Simulation summary

r2SCAN+rVV10 run on NaSr6Ni8Ir2Zn3Si2 in P-3m1, element: Na finished: electric field gradient Vzz at the Na site = -0.01 10²¹ V/m², Na quadrupolar asymmetry parameter ηQ = 0.00, ²³Na quadrupolar coupling constant = 0.03 MHz, ²³Na NQR frequency = 0.02 MHz